According to hybrid DFT (HSE06), a (1 0 0)-oriented surface of AgTl₃Te₂ (No. 14) (9.9 Å slab) has a calculated energy gap of 1.14 eV.